First-principles data

* orthorhombic ScInO3 [Pmn2_1]: MACE-MPA-0 (machine-learned potential) atomic volume 11.6 A^3/atom
* orthorhombic HfCoCuAl [Pmm2], on the lattice of TiCoCuAl: WC N(E) within ~0.2 eV of EF 0.592 states/eV per atom, average Fermi velocity 4.094 10⁵ m/s
* monoclinic RbAsS2 [Cc], +2% biaxial strain in the (010) plane: DFT (LDA) theoretical E_gap 1.87 eV
* cubic KNaCdSn [F-43m]: DFT-HSE06 N(E) within ~0.2 eV of EF 0.053 states/eV per atom